Simulation summary

Formula & System & Functional & Remark & Result \\
\hline
amorphous InGaZnO$_4$ quenched at 3 K/ps & O atom (bonded to 1 In, 1 Ga and 1 Zn; 2.48 Å from the defect) at an O vacancy holding one H (charge -1; as H on metal; the missing O was bonded to 1 In, 1 Ga and 2 Zn; nearest metals Zn at 1.6 Å, Zn at 1.9 Å, Ga at 2.2 Å, In at 2.6 Å and Ga at 3.0 Å) & DFT-r2SCAN & not checked against measurements; a learned potential made the glass; metals trap two of the electrons, and in HSE06 such forms are almost never as stable as charge +1; without the cell's charged background, about 0.2 eV higher per unit of positive charge; with the core hole its sign may differ & initial-state ΔBE(O 1s) vs. the O mean in the defect-free film -0.36 eV; initial-state O 1s core-level binding energy shift relative to the same atom in the defect-free structure -0.11 eV \\
amorphous phase of In-Ga-Zn-O with 3:1:2 cation stoichiometry & O atom (bonded to 1 In and 3 Zn; 3.50 Å from the defect) at interstitial H (charge -1; as a hydroxyl; nearest metals Zn at 2.4 Å, Zn at 2.4 Å, Zn at 2.6 Å, In at 2.6 Å and In at 2.7 Å) & DFT-r2SCAN & not checked against measurements; a learned potential made the glass; it may ionize in a larger cell; metals trap two of the electrons, and in HSE06 such forms are almost never as stable as charge +1; without the cell's charged background, about 0.2 eV higher per unit of positive charge; with the core hole its sign may differ & initial-state ΔBE(O 1s) vs. the O mean in the defect-free film -0.46 eV; initial-state O 1s core-level binding energy shift relative to the same atom in the defect-free structure 0.04 eV \\
amorphous phase of In-Ga-Zn-O with 2:2:1 cation stoichiometry & O atom (bonded to 2 In and 1 Ga; 3.92 Å from the defect) at interstitial H (charge -1; as H on metal; nearest metals In at 1.9 Å, In at 2.0 Å, Zn at 2.5 Å, Ga at 2.7 Å and Zn at 3.1 Å) & DFT-r2SCAN & not checked against measurements; a learned potential made the glass; usually not the lowest form at this charge; includes a lasting rearrangement of the glass; without the cell's charged background, about 0.2 eV higher per unit of positive charge; with the core hole its sign may differ & initial-state ΔBE(O 1s) vs. the O mean in the defect-free film 0.40 eV; initial-state O 1s core-level binding energy shift relative to the same atom in the defect-free structure 0.21 eV \\
amorphous phase of In-Ga-Zn-O with 1:3:2 cation stoichiometry & O atom (bonded to 2 Ga and 1 Zn; 2.69 Å from the defect) at an O vacancy (charge 0; the missing O was bonded to 1 In, 1 Ga and 1 Zn; nearest metals Zn at 1.7 Å, In at 2.0 Å, Ga at 2.6 Å, Zn at 3.2 Å and Ga at 3.6 Å) & DFT-r2SCAN & not checked against measurements; a learned potential made the glass; with the core hole its sign may differ & initial-state ΔBE(O 1s) vs. the O mean in the defect-free film 0.28 eV; initial-state O 1s core-level binding energy shift relative to the same atom in the defect-free structure 0.13 eV \\
amorphous In-Ga-Zn oxide (In:Ga:Zn = 3:1:1) & O atom (bonded to 2 Ga and 1 Zn; 3.48 Å from the defect) at an O vacancy holding one H (charge +1; as H on metal; the missing O was bonded to 2 In and 2 Zn; nearest metals Zn at 1.8 Å, In at 2.2 Å, Zn at 2.6 Å, In at 3.1 Å and Ga at 3.1 Å) & DFT-r2SCAN & not checked against measurements; a learned potential made the glass; without the cell's charged background, about 0.2 eV higher per unit of positive charge; with the core hole its sign may differ & initial-state ΔBE(O 1s) vs. the O mean in the defect-free film 0.29 eV; initial-state O 1s core-level binding energy shift relative to the same atom in the defect-free structure 0.13 eV \\
amorphous indium-zinc oxide (1:5 In:Zn) & O atom (bonded to 1 In and 3 Zn; 2.33 Å from the defect) at interstitial H (charge -1; as H on metal; nearest metals Zn at 1.6 Å, Zn at 1.7 Å, Zn at 2.7 Å, Zn at 2.8 Å and In at 2.8 Å) & DFT-r2SCAN & not checked against measurements; a learned potential made the glass; usually not the lowest form at this charge; without the cell's charged background, about 0.2 eV higher per unit of positive charge; with the core hole its sign may differ & initial-state ΔBE(O 1s) vs. the O mean in the defect-free film 0.01 eV; initial-state O 1s core-level binding energy shift relative to the same atom in the defect-free structure -0.57 eV \\
amorphous phase of In-Ga-Zn-O with 4:1:1 cation stoichiometry & O atom (bonded to 3 In; 3.02 Å from the defect) at an O vacancy holding one H (charge +1; as H on metal; the missing O was bonded to 3 In and 1 Zn; nearest metals Zn at 1.9 Å, In at 2.1 Å, In at 2.2 Å, In at 2.4 Å and In at 3.6 Å) & DFT-r2SCAN & not checked against measurements; a learned potential made the glass; without the cell's charged background, about 0.2 eV higher per unit of positive charge; with the core hole its sign may differ & initial-state ΔBE(O 1s) vs. the O mean in the defect-free film -0.65 eV; initial-state O 1s core-level binding energy shift relative to the same atom in the defect-free structure 0.14 eV \\
amorphous indium-zinc oxide (5:1 In:Zn) & O atom (neighbours In at 2.12 Å (which has 6 O), In at 2.15 Å (5 O), In at 2.16 Å (6 O), In at 2.22 Å (6 O)), defect-free quenched configuration #1 & DFT-r2SCAN & not checked against measurements; a learned potential made the glass & initial-state ΔBE(O 1s) vs. the O mean in the defect-free film 0.21 eV \\
amorphous phase of In-Ga-Zn-O with 1:2:1 cation stoichiometry & O atom (bonded to 1 In, 1 Ga and 2 Zn; 3.91 Å from the defect) at an O vacancy holding one H (charge +1; as H on metal; the missing O was bonded to 1 In, 1 Ga and 1 Zn; nearest metals Ga at 1.8 Å, In at 2.1 Å, Zn at 2.5 Å, Ga at 2.8 Å and Zn at 3.4 Å) & DFT-r2SCAN & not checked against measurements; a learned potential made the glass; without the cell's charged background, about 0.2 eV higher per unit of positive charge; with the core hole its sign may differ & initial-state ΔBE(O 1s) vs. the O mean in the defect-free film -0.25 eV; initial-state O 1s core-level binding energy shift relative to the same atom in the defect-free structure 0.24 eV \\
amorphous indium-zinc oxide (2:1 In:Zn) & O atom (bonded to 2 In and 2 Zn; 3.05 Å from the defect) at an O vacancy holding one H (charge +1; as H on metal; the missing O was bonded to 2 In and 2 Zn; nearest metals In at 2.1 Å, Zn at 2.2 Å, Zn at 2.6 Å, In at 2.6 Å and Zn at 3.3 Å) & DFT-r2SCAN & not checked against measurements; a learned potential made the glass; without the cell's charged background, about 0.2 eV higher per unit of positive charge; with the core hole its sign may differ & initial-state ΔBE(O 1s) vs. the O mean in the defect-free film 0.05 eV; initial-state O 1s core-level binding energy shift relative to the same atom in the defect-free structure 0.09 eV \\
amorphous In-Ga-Zn oxide (In:Ga:Zn = 1:1:2) & O atom (bonded to 1 Ga and 2 Zn; 3.22 Å from the defect) at interstitial H (charge +1; as a hydroxyl; nearest metals Ga at 2.4 Å, Ga at 2.6 Å, In at 2.8 Å, Zn at 3.1 Å and In at 3.3 Å) & DFT-r2SCAN & not checked against measurements; a learned potential made the glass; without the cell's charged background, about 0.2 eV higher per unit of positive charge; with the core hole its sign may differ & initial-state ΔBE(O 1s) vs. the O mean in the defect-free film -0.43 eV; initial-state O 1s core-level binding energy shift relative to the same atom in the defect-free structure 0.08 eV \\
amorphous phase of In-Ga-Zn-O with 4:2:3 cation stoichiometry & O atom (bonded to 2 In, 1 Ga and 1 Zn; 2.47 Å from the defect) at an O vacancy holding one H (charge +1; as H on metal; the missing O was bonded to 2 In and 2 Zn; nearest metals Zn at 1.8 Å, Zn at 1.9 Å, In at 2.0 Å, In at 2.6 Å and In at 3.7 Å) & DFT-r2SCAN & not checked against measurements; a learned potential made the glass; without the cell's charged background, about 0.2 eV higher per unit of positive charge; with the core hole its sign may differ & initial-state ΔBE(O 1s) vs. the O mean in the defect-free film 0.22 eV; initial-state O 1s core-level binding energy shift relative to the same atom in the defect-free structure 0.43 eV \\